eta-Ta₂N₃, element: N by r2SCAN, with a core hole -> mean N 1s binding energy with a core hole 396.46 eV, range of the N 1s binding energies over the sites 0.49 eV